First-principles data

Compound	Space group	Case	Method	Remark	Result
CaSi	Cmcm, no. 63	0.2 at% Si above stoichiometry	RPBE + dilute-defect thermodynamics	the same calculation in r2SCAN missed its lab check on diffusion in compounds	effective activation energy at 300 °C of diffusion by the Ca vacancy, formation plus migration (along c) 1.35 eV; effective activation energy at 300 °C of diffusion by the Si vacancy, formation plus migration (along c) 2.82 eV; effective activation energy at 300 °C of diffusion by the Ca antisite-vacancy pair, formation plus migration (along c) 7.94 eV; effective activation energy at 300 °C of diffusion by the divacancy, formation plus migration (along c) 3.07 eV; effective activation energy at 300 °C of diffusion by the Ca interstitial, formation plus migration (along c) 5.81 eV
α-cristobalite SiO2(101) with 4.9 NH2 per nm²	-	band of the wag of NH2 bonded to Hf and Si (the lower in wavenumber of 2 such; one mode per cell) at the reacting site after the step N-H* + HfCl4 → N-HfCl3* + HCl, 1.6 nm² cell	HSE06-D3(BJ)	not checked against measurements; one of several forms of this termination; the product may have lower forms	infrared intensity (per cell, field normal to the surface) 9.5 km/mol
gaseous Cu(dmae)	-	dmae: 2-dimethylaminoethoxo	ωB97M-V//PBE0-D3(BJ)	-	ground-state spin multiplicity 1
OH-terminated amorphous Ta2O5 (4.7 OH nm⁻²)	-	reaction O-H* + HfCl4 → O-HfCl3* + HCl (first ligand exchange), computational cell spanning 1.27 nm^2	RPBE//r2SCAN+rVV10	not checked against measurements; one patch of a glass that a learned potential made	adsorption energy before reaction (negative if bound) -0.29 eV; reaction energy (from the separated reactants to the separated products, at the best site found) -0.34 eV; reaction energy (from the separated reactants to the adsorbed products, before desorption) -0.44 eV
Al adatom on Al-terminated D513 Cu2Al3(0001)	-	most stable rearrangement of the surface atoms found with 1×1 periodicity	PBEsol + transition-state theory with r2SCAN vibrations	the same calculation in r2SCAN missed its lab check on pure metals' adatoms; this form of the face wouldn't be stable in equilibrium	log10 of the defect's own diffusion coefficient in cm²/s at 300 °C -8.0
gas-phase reaction BeEt2 → BeHEt + C2H4	-	-	transition-state theory on ωB97M(2)//PBE0-D3(BJ)	not checked against measurements	log10 of the high-pressure rate constant in s⁻¹ (200 °C) -3.3; log10 of the high-pressure rate constant in s⁻¹ (300 °C) -0.5; log10 of the high-pressure rate constant in s⁻¹ (400 °C) 1.5
S adsorbed on clean Ni(111), coverage 1.6 nm⁻²	-	in-plane supercell area: 0.62 nm2	r2SCAN+rVV10	its electronic state is in doubt	mean Bader charge (added S bonded to 3 Ni, in an fcc hollow) -0.53 e; mean S-Ni bond length (added S bonded to 3 Ni, in an fcc hollow) 2.143 Å
NiSi2 thermal ALD (Ni(acac)2/purge/SiH4/purge/H2/purge) on the Si-terminated (111) surface of NiSi2	-	doses: 10 Pa for 2 s then 100 Pa for 10 s then 100 Pa for 10 s, with 5 s purges, acac: acetylacetonate	a mean-field microkinetic model on optB88-vdW//rev-vdW-DF2 (worse than guessing on published processes)	this model missed its lab check; the model has no sink for the precursor's carbon, so any that stays limits growth; saturation is unsure, as dense layers rebuild the surface; no growth of NiSi2, with solid SiO2 favoured; that may be false, as this functional puts deposition too far uphill; not yet steady	net Ni growth per cycle (100 °C) 0.016 atoms/nm²; net Si growth per cycle (100 °C) 0.00 atoms/nm²; net Ni growth per cycle (300 °C) 0.00 atoms/nm²; net Si growth per cycle (300 °C) 0.00 atoms/nm²
InGaZnO4	P2/m	Ga on In's site, Ga and Zn ordered in rows, charge 0, on the In site with 6 O at 2.17 to 2.23 Å, atom: O with 2 Ga at 1.94 to 2.12 Å and 2 In at 2.22 Å, 2.1 Å from the defect	PBEsol ΔSCF on r2SCAN geometries	such values missed their lab check	core-level O 1s binding-energy shift (relative to the same site in the perfect crystal) -0.03 eV; core-level O 1s binding-energy shift (relative to the mean over O's sites in the perfect crystal) -0.15 eV
P4mm BaTiO3(001) ferroelectric capacitor with RuO2-terminated SrRuO3(001) top and bottom electrodes in short circuit	-	17 cation planes thick, ending in BaO, at -1% biaxial strain, cubic perovskite SrRuO3 strained to fit the film, abrupt single-domain model, at the interface that the polarization points away from	r2SCAN+rVV10	not checked against measurements	distance from the film's outermost cations to the electrode's first plane 2.10 Å; buckling of the electrode's first plane 0.09 Å; Bader charge of the nearer half of the electrode -1.00 e/nm²; mean Bader charge of the film's outermost O -1.18 e; greatest height of the film's O beyond its outermost cations 0.06 Å
an isolated pair of neutral P and Ir atoms	-	lowest electronic state found, relative to the separate atoms	scalar-relativistic LDA	not checked against measurements	interaction energy (0.25 Å apart) 10662.0 eV; interaction energy (0.3 Å apart) 6806.8 eV; interaction energy (0.35 Å apart) 4564.2 eV; interaction energy (0.4 Å apart) 3166.9 eV; interaction energy (0.45 Å apart) 2241.2 eV; interaction energy (0.5 Å apart) 1613.8 eV
bare monoclinic WO3(001)	-	ordered monolayer of the alcohol C8H18O (R-OH → RO* + H*, R = octyl, H* on a surface anion), 1.84 molecules per nm², 1 per cell	rev-vdW-DF2	this kind of calculation missed its lab check; such tilts were far too large; protons moved, so the layer isn't quite the equation's product	tilt of the tails from the surface normal 76 degrees